NaSnAs (P6₃mc) by DFT (r2SCAN) => theoretical density 4.38 g/cm³, formation energy with respect to competing phases -26 meV/atom, crystal binding energy relative to isolated atoms 2.82 eV per atom
CsAlSbI₇ (P3m1) by r2SCAN+rVV10 => theoretical density 4.40 g/cm³, formation energy with respect to competing phases 64 meV/atom, crystal binding energy relative to isolated atoms 2.54 eV per atom
RbSbF₆ (rubidium hexafluoroantimonate) (R-3) by r2SCAN+rVV10 => theoretical density 4.35 g/cm³, formation energy with respect to competing phases -271 meV/atom, crystal binding energy relative to isolated atoms 3.95 eV per atom
YRu2OsB2 (Cmmm) by DFT (r2SCAN) => theoretical density 10.58 g/cm³, formation energy with respect to competing phases 50 meV/atom, crystal binding energy relative to isolated atoms 6.67 eV per atom, N(EF) 0.55 per eV per atom
MgNiB (Pnma) by DFT (r2SCAN) => theoretical density 4.49 g/cm³, formation energy with respect to competing phases 87 meV/atom, crystal binding energy relative to isolated atoms 4.39 eV per atom, N(EF) 0.32 per eV per atom
YSBr (Pnma) by DFT (r2SCAN) => theoretical density 4.32 g/cm³, formation energy with respect to competing phases 53 meV/atom, crystal binding energy relative to isolated atoms 5.06 eV per atom; vs observed: YSBr (FeOCl type, Pmmn): density = 3.79 g/cm³ (X-ray density)
NaInSe2 (Fdd2) by r2SCAN+rVV10 => theoretical density 4.63 g/cm³, crystal binding energy relative to isolated atoms 3.27 eV per atom
YSeS (P4/nmm) by DFT (PBEsol) => theoretical density 5.39 g/cm³, N(EF) 0.16 per eV per atom
RbTaB2O6 (Pmn21) by DFT (r2SCAN) => theoretical density 4.56 g/cm³, crystal binding energy relative to isolated atoms 6.59 eV per atom
Na₂MgP (P4/nmm) by DFT (r2SCAN) => theoretical density 1.67 g/cm³, formation energy with respect to competing phases 28 meV/atom, N(EF) 0.15 per eV per atom
(HF)₃(NO₂F) (P1) by rev-vdW-DF2 => theoretical density 1.64 g/cm³, formation energy with respect to competing phases 10 meV/atom
AgSb₂Se₃Cl (P-1) by r2SCAN+rVV10 => theoretical density 5.99 g/cm³, formation energy with respect to competing phases 0 meV/atom, crystal binding energy relative to isolated atoms 3.01 eV per atom
Na₂MgSiO₄ (Pc) by DFT (r2SCAN) => theoretical density 2.68 g/cm³, formation energy with respect to competing phases -9 meV/atom, crystal binding energy relative to isolated atoms 5.16 eV per atom
Li₃Cu₃V₂Se₈ (R3m) by DFT (r2SCAN) => theoretical density 4.00 g/cm³, formation energy with respect to competing phases 18 meV/atom, crystal binding energy relative to isolated atoms 3.71 eV per atom
CdZn(SeCN)4 (I-4) by DFT (r2SCAN) => theoretical density 3.22 g/cm³, formation energy with respect to competing phases 346 meV/atom, crystal binding energy relative to isolated atoms 4.34 eV per atom; vs observed: density = 3.338 g/cm³ (tetragonal, single crystal, X-ray density)
HfTiRu₂ (P4/mmm) by DFT (r2SCAN) => theoretical density 11.37 g/cm³, formation energy with respect to competing phases 30 meV/atom, crystal binding energy relative to isolated atoms 6.73 eV per atom, N(EF) 0.19 per eV per atom